Simulation summary

According to HSEsol, CuCo2Y2 [Immm] (constrained to the Y2Ir2Cu lattice) has a calculated E_gap of 0.00 eV.